According to DFT-PBEsol, MgZnSSe [Pmm2] has a longest Se bond length in the first coordination shell of 2.538 angstrom.

At the DFT-PBEsol level, marcasite-type FeSe2 [Pnnm, orthorhombic] (-1% uniaxial strain along [001]) shows a longest Se bond length in the first coordination shell of 2.563 angstrom and an average lateral strain of 0.247 %.